First-principles data

We ran binary-encounter-Bethe (BEB) theory on Hartree-Fock orbitals with an ωB97M-V threshold on gaseous InCl(OiPr) (name: chloro(isopropoxo)indium) (remark: not checked against measurements) and found that its total electron-impact ionization cross section at 70 eV is 16.0 Å², its total electron-impact ionization cross section at 100 eV is 15.8 Å², its total electron-impact ionization cross section at 200 eV is 12.9 Å², its total electron-impact ionization cross section at 500 eV is 7.76 Å² and its total electron-impact ionization cross section at 1000 eV is 4.77 Å².

When an M-phase (P21/c) HfO$_2$ ($\bar{1}$01) film with 8 layers of metal ions and vacuum on both sides (peroxide-type oxygen adsorption on both sides, 1 O per side per 35 Å² cell) is calculated with r2SCAN+rVV10 (remark: not checked against measurements), the spacing between cation layers 1 and 2 (counted from the surface, mean of both faces) is 1.826 Å, the spacing between cation layers 2 and 3 (counted from the surface, mean of both faces) is 2.024 Å, the spacing between cation layers 3 and 4 (counted from the surface, mean of both faces) is 1.988 Å and the spacing between cation layers 4 and 5 (counted from the surface, mean of both faces) is 1.967 Å.

We ran RPBE//rev-vdW-DF2 on the (110) surface of RhAl in Pm-3m (remark: not checked against measurements) and found that its work function is 4.72 eV.

When wurtzite AlN with Zn on 8.33% of the cation sites and Hf on 8.33% of the cation sites ((0001) film at +3% biaxial strain, one quasi-random Al40Zn4Hf4N48 cell) is calculated with r2SCAN+rVV10 (remark: not checked against measurements), the lattice constant a is 3.256 Å and the lattice constant c is 4.888 Å.

When a Zn atom (bonded to 4 O at 1.92 to 2.11 Å) in amorphous oxide with a metal composition of In:Ga:Zn = 3:1:1 (defect-free, melt-quenched sample 3) is calculated with DFT (r2SCAN) (remark: such values missed their lab check; a learned potential made the glass), the quadrupole coupling C_Q of ⁶⁷Zn is -30.4 MHz and the field-gradient asymmetry η is 0.87.

We ran DD-RSH-CAM on $\mathrm{Cl_{O}}$ in cubic Dy$_2$O$_3$ (remark: a lower state may be missing; this method missed its lab check on levels) and found that its emission width at 300 K (hole capture at charge 0) is 0.65 eV.

We ran rev-vdW-DF2 on SiBrI$_2$ adsorbate on TaSi$_2$(10$\bar{1}$2), Si-terminated and found that its net Bader charge on the adsorbate is -0.45 e, its work function change on adsorption (one adsorbate per 1.53 nm²) is 0.09 eV and its highest harmonic wavenumber of the adsorbate is 388 cm-1.

We ran a collision-limit estimate on CCSD(T)//PBE0-D3(BJ) on the gas-phase reaction Hf(NMe2)3(acac) → Hf(NMe2)3 + acac (acac: acetylacetonato) (remark: not checked against measurements) and found that its log10 of an upper bound on the high-pressure rate constant in s⁻¹ (200 °C) is -37.8, its log10 of an upper bound on the high-pressure rate constant in s⁻¹ (300 °C) is -27.5 and its log10 of an upper bound on the high-pressure rate constant in s⁻¹ (400 °C) is -20.3.

When an N-vacancy defect near the interface of pseudomorphically strained Al$_{0.25}$Ga$_{0.75}$N on GaN(0001) (1.0 Å into Al$_{0.25}$Ga$_{0.75}$N from interface 1, the Ga-polarity (0001) surface of GaN adjoining Al$_{0.25}$Ga$_{0.75}$N, 4 Ga first neighbours) is calculated with hybrid DFT (HSE06) (remark: one site in one model; a metastable level; this method missed its lab check), the vertical level above valence band of GaN (charge +2 to +1) is 1.36 eV, the relaxation energy after the vertical transition (charge +2 to +1) is 0.94 eV, the vertical level above valence band of GaN (charge +1 to +2) is -0.19 eV, the relaxation energy after the vertical transition (charge +1 to +2) is 0.61 eV and the mass-weighted displacement ΔQ between the charge states (+2/+1) is 3.6 amu^½ Å.

When tetrakis(dimethylamido)hafnium adsorbed on a full inhibitor layer of benzotriazole (bound by benzotriazole + NH2* → C6H4N3* + NH3; 3.4 per nm²), less one molecule per cell, on amorphous Si$_3$N$_4$ with 4.3×10¹⁴ cm⁻² NH$_2$ and 4.3×10¹⁴ cm⁻² NH (1.16 nm² slab cell, gas phase at 10 Pa) is calculated with transition-state theory on r2SCAN+rVV10 (remark: not checked against measurements; one patch of a glass that a learned potential made; the slab has a lower form; with estimated vibrations), the log10 of the equilibrium fractional coverage by the intact molecule, ignoring reactions (250 °C) is -6.0.

We ran ωB97X-D3(BJ) on gaseous Si(iPr)Cl3⁻ (doublet, anion of: trichloro(isopropyl)silane) and found that its zero-point energy is 2.679 eV.

When the etch step (*Si)Si(OH)3 + H2O(g) + NH3(g) → *SiH + NH3(g) + Si(OH)4(g) (H2O breaking the last Si-Si back bond, with NH3 as the proton's relay; once the site has reacted with 2 H2O) on H-terminated Si(111) (one H per surface Si atom) (lateral cell size: 1.15 nm²) is calculated with r2SCAN+rVV10, the zero-point correction to the activation barrier (from the adsorbed state) is 0.07 eV, the zero-point correction to the transition-state energy (relative to the separated reactants) is 0.25 eV and the zero-point correction to the co-adsorption energy of both molecules before reaction is 0.17 eV.

We ran r2SCAN on HSE06 geometries on Re on Si's site in α-quartz SiO2 in P3221 (charge -1, spin 2, about C2 symmetry, nucleus: Re with 4 O at 1.95 to 1.98 Å, part of the defect and with the most spin) (remark: the ground state is unsure) and found that its net spin on the atom (in its Voronoi cell) is 3.108 electrons.

When the initial uptake of Mo(CO)6 after the inhibitor (dimethylamino)trimethylsilane (100 Pa; a layer with a one-molecule gap in each cell wherever it stays) on clean molybdenum (110) versus OH-terminated amorphous SiO$_2$ (4.1 OH/nm²) (partial pressure of the precursor: 10 Pa) is calculated with transition-state theory on r2SCAN+rVV10 (no better than guessing on published processes) (remark: this method missed its lab check on sticking probabilities; first steps on ideal surfaces, not a film's selectivity; one patch of a glass that a learned potential made; the slab has a lower form; this approach missed its lab check on selectivity; uptake on Mo(110) may be too high; uptake on SiO2 is rough), the log10 of the uptake rate on Mo(110) over that on SiO2 (150 °C) is 14.3 and the log10 of the uptake rate on Mo(110) over that on SiO2 (250 °C) is 12.3.

We ran ωB97M-V//ωB97X-D3(BJ) on the ScCl$_2$(CO) + Cl⁺ dissociation channel of isolated ScCl$_3$(CO)⁺ (remark: not checked against measurements) and found that its dissociation energy at 0 K is 7.15 eV.

When an O atom (bonded to 2 Si at 1.63 to 1.64 Å with an angle of 134°; 2.7 Å into the amorphous SiO2 from the SiO2/HfO2 interface nearest the channel's upper face) in a stack of HfO$_2$ on Si(001) with a nitrided SiO$_2$ interfacial layer is calculated with hybrid DFT (HSE06) (remark: one small model of the interface), the intrinsic-atomic-orbital (IAO) charge of O (ground state) is -0.90 e.

We ran optB88-vdW//rev-vdW-DF2 on AlBr* dissociation to Al* and Br* on the W(110) surface (remark: this method puts whole depositions too far uphill) and found that its reaction energy (each species adsorbed separately) is -0.27 eV.

We ran HSE06-D3(BJ)//r2SCAN+rVV10 on H2 adsorbed on a full inhibitor layer of acetic acid (bound by AcOH + OH* → C2H3O2* + H2O; 5.6 per nm²) on Cu2O(100) with 5.6 bridging OH per nm² (a model of copper's native oxide) (1.43 nm² cell) (remark: r2SCAN+rVV10 missed its lab check on layers' densities and losses; the reference surface relaxed to a lower form) and found that its molecular adsorption energy (negative if bound) is -0.04 eV.

We ran ωB97M-V//r2SCAN+rVV10 on the reaction Hf* + 4 F* + 3 SiBr4(g) → Hf vacancy + HfFBr3(g) + 3 SiFBr3(g) at a top Hf atom (originally bonded to 6 F) on amorphous HfF4 (1.39 nm² cell) (remark: r2SCAN+rVV10 missed its lab check on which materials etch; one site of one small amorphous model) and found that its overall reaction energy per atom removed is 2.02 eV.

When gaseous Cu(NEtMe)⁺ (doublet, cation of: (ethylmethylamido)copper) is calculated with ωB97X-D3(BJ), the zero-point energy is 2.963 eV.

When the gas-phase reaction SnCl3(acac) → SnCl2(acac) + Cl (acac: acetylacetonato) is calculated with ωB97M-V//PBE0-D3(BJ), the bond dissociation enthalpy at 298 K is 345.1 kJ/mol, the Gibbs energy of reaction at 298 K and 1 bar is 303 kJ/mol, the Gibbs energy of reaction at 500 K and 1 bar is 274 kJ/mol and the Gibbs energy of reaction at 700 K and 1 bar is 245 kJ/mol.

When anatase-phase TiO$_2$ ((100) film at +0.5% biaxial strain, space group Imma, the ideal anatase cell's axes, single domain at 0 K and fixed strain) is calculated with DFT (LDA) (remark: the same calculation in r2SCAN+rVV10 missed its lab check), the mean static permittivity is 45.5, the static permittivity normal to the film is 50.5, the static permittivity along a is 50.5, the static permittivity along b is 58.2 and the static permittivity along c is 27.8.

We ran ωB97M-V//ωB97X-D3(BJ) on the I⁻ + SiF$_2$Cl⁺ ion-pair channel of gas-phase SiF$_2$ClI under electron impact (remark: not checked against measurements) and found that its thermochemical threshold energy at 0 K is 8.81 eV.

We ran PBEsol ΔSCF on r2SCAN+rVV10 geometries on a C atom (in C4H10AlO; bonded to 3 H and Al) of reacted AlMe2(OiPr) (split into C4H10AlO (on Co and Si) and CH3 (on Si)) on (111)-oriented CoSi$_2$ with a bare surface ending in the atomic planes Si, Co, Si (adsorbate coverage of 0.91 per nm²) (remark: its lab check passed, but had no case like this; other products may be lower) and found that its core-level C 1s binding energy (from the Fermi level, calibrated to one measured line) is 283.89 eV.

When isomerization of cyclic CCHCHCHCHCH(ads) to CHCHCHCHCHC(ads) over N/Ti-terminated TiN (100) is calculated with harmonic transition-state theory on optB88-vdW//rev-vdW-DF2 (remark: the same calculation in rev-vdW-DF2 missed its lab check on barriers), the log10 of the forward rate constant in s⁻¹ (200 °C) is -11.1, the log10 of the forward rate constant in s⁻¹ (300 °C) is -7.1, the log10 of the forward rate constant in s⁻¹ (400 °C) is -4.3 and the log10 of the backward rate constant in s⁻¹ (300 °C) is 10.2.

When wurtzite Ga$_{0.75}$Sc$_{0.25}$N containing 12.5 at.% indium relative to total cations (σ = 0, single SQS configuration, Ga$_{30}$Sc$_{12}$In$_6$N$_{48}$) is calculated with DFT (LDA) (remark: not checked against measurements), the longitudinal sound speed along c at open circuit is 6.95 km/s.

We ran transition-state theory on HSE06-D3(BJ)//r2SCAN+rVV10 on the etch step (*Ge)GeCl3 → *GeCl + GeCl2(g) (GeCl2 leaving; once the site has reacted with 2 Cl2) on Ge(100)-(2×1):Cl with one Cl on each dimer atom (in-plane supercell area: 1.28 nm2) (remark: r2SCAN+rVV10 missed its lab check on barriers; includes the strain of a crowded layer) and found that its log10 of the rate constant of crossing the barrier in s⁻¹ (25 °C) is 4.7, its log10 of the rate constant of crossing the barrier in s⁻¹ (250 °C) is 8.2 and its log10 of the rate constant of crossing the barrier in s⁻¹ (600 °C) is 10.0.

We ran ωB97M-V//ωB97X-D3(BJ) on gaseous GeCl2(Me-amd) (name: dichloro(N,N'-dimethylacetamidinato)germanium) (remark: not checked against measurements) and found that its adiabatic electron affinity (the anion is rearranged) is 3.08 eV.

When an F atom (bonded to Al and Ru of the surface) of reacted XeF2 (split into Xe (on Ru), F (on Al) and F (on Al and Ru)) on bare RuAl(110) (coverage 1.00 per nm²) is calculated with PBEsol ΔSCF on r2SCAN+rVV10 geometries (remark: not checked against measurements; other products may be lower), the core-level F 1s binding-energy shift (relative to F bonded to Xe in gaseous XeF2, after adding the adsorbate-free surface's work function) is -2.52 eV.

We ran DFT (r2SCAN) on a Zn atom (bonded to 4 O; 3.96 Å from the defect) at interstitial H (charge -1; as a hydroxyl; nearest metals Zn at 2.5 Å, Zn at 2.7 Å, Zn at 2.8 Å, Ga at 2.9 Å and Ga at 3.0 Å) in amorphous Ga-Zn-O with Ga:Zn = 1:2 (remark: such values missed their lab check; a learned potential made the glass; it may ionize in a larger cell; metals trap two of the electrons, and in HSE06 such forms are almost never as stable as charge +1) and found that its quadrupole coupling C_Q of ⁶⁷Zn is 18.8 MHz and its field-gradient asymmetry η is 0.72.

When Cu occupying Mo sites at the coincidence-lattice interface of tetragonal MoSi$_2$(110) against Ti-terminated TiN(111) (one impurity atom per 0.71 nm², near-coincidence match of 4:9 surface cells, in-plane rotation 0.1°, misfit accommodated by straining TiN 0.9% and 0.6%) is calculated with DFT (r2SCAN) (remark: not checked against measurements; an idealized interface, with no sites tried inside the TiN), the segregation energy from a substitutional site in bulk MoSi2 (negative if bound) (most stable site) is -2.33 eV.

We ran transition-state theory on optB88-vdW//r2SCAN+rVV10 (no better than guessing on published processes) on the initial uptake of tetrakis(dimethylamido)hafnium after the inhibitor hexamethyldisilazane (100 Pa; a layer with a one-molecule gap in each cell wherever it stays) on bare W(110) versus amorphous Si3N4 with 4.3 NH2 and 4.3 NH per nm² (precursor at 10 Pa) (remark: r2SCAN+rVV10 missed its lab check on sticking probabilities; first steps on ideal surfaces, not a film's selectivity; one patch of a glass that a learned potential made; the slab has a lower form; this approach missed its lab check on selectivity) and found that its log10 of the uptake rate on W(110) over that on Si3N4 (150 °C) is 0.3, its log10 of the uptake rate on W(110) over that on Si3N4 (250 °C) is 0.8 and its log10 of the uptake rate on W(110) over that on Si3N4 (350 °C) is 0.7.